compound; system; functional; remark; work of separation for cohesive failure in the TiSi₂, leaving its interfacial layer bonded to the other side [J m-2]
coherent interface of C54 TiSi2(001) with O-terminated α-quartz SiO2(0001); 1:1 surface cell match, 0.1° rotation, SiO₂ strained by -2.9% and -3.4%, a < b < c setting; r²SCAN; "not checked against measurements; an idealized interface; the partner is strained, as a thick film wouldn't be; the bare oxygen-rich face may have a lower form"; 3.26